We ran r²SCAN+rVV10 on a niobium dopant on a tin site (Nb_Sn) in VSnPt2Se8 in P2/m (substitution level 1/4) (remark: doubtful: the cells may differ in a second way, such as a distortion that only some of them made, so their differences needn't come from the stated change) and found that its electronic density of states near the Fermi level (within about 0.4 eV) is 0.313 states/eV per atom, its electron spin polarization in an energy window around E_F is 41.88 %, its total magnetization of the cell is 6.519 μB and its maximum local spin moment is 1.729 μB.

We ran GGA-PBEsol on an antimony dopant on a tin site (SbSn) in Ba3Pt4Sn4 in I-43m (12.5% Sb doping) and found that its electronic density of states near the Fermi level (within about 0.4 eV) is 0.577 states/eV per atom.

When Y2PTe in R3m is calculated with HSEsol, the electronic density of states near the Fermi level (within about 0.4 eV) is 0.375 states/eV per atom.

We ran r²SCAN+SOC on a neutral missing niobium atom (VNb) (site 2 of 3) in Nb3Mo4 in R3m (calculated in a cell of 28 atoms) and found that its electronic density of states near the Fermi level (within about 0.4 eV) is 0.669 states/eV per atom.

We ran GGA-PBEsol on Ca6NiSb2 in P-62m and found that its electronic density of states near the Fermi level (within about 0.4 eV) is 0.602 states/eV per atom.

When SrCo4O8 in R-3m is calculated with r²SCAN, the electronic density of states near the Fermi level (within about 0.4 eV) is 0.496 states/eV per atom, the electron spin polarization in an energy window around E_F is -72.17 % and the maximum local spin moment is 0.433 μB.

We ran HISS on an aluminum dopant on an indium site (AlIn) (4-fold site) in SrPt2In2 in P-1 (substitution level 1/12) and found that its electronic density of states near the Fermi level (within about 0.4 eV) is 0.381 states/eV per atom.

We ran HSE on AgAl in P-3 and found that its electronic density of states near the Fermi level (within about 0.4 eV) is 0.169 states/eV per atom.

When TiPt7 in C2/m is calculated with rev-vdW-DF2, the electronic density of states near the Fermi level (within about 0.4 eV) is 0.842 states/eV per atom.

We ran GGA-PBEsol on a neutral missing niobium atom (VNb) (next to 7 Nb and 1 Ta) in Ta3Nb8 in C2/m (calculated in a cell of 33 atoms) and found that its electronic density of states near the Fermi level (within about 0.4 eV) is 1.317 states/eV per atom.

When a silver dopant on a platinum site (AgPt) (12-fold site) in TiPt2CuAl2 in P2/m (substitution level 1/12) is calculated with SOGGA, the electronic density of states near the Fermi level (within about 0.4 eV) is 0.477 states/eV per atom.

We ran GGA-PBEsol on Be3Nb in R-3m and found that its electronic density of states near the Fermi level (within about 0.4 eV) is 0.332 states/eV per atom.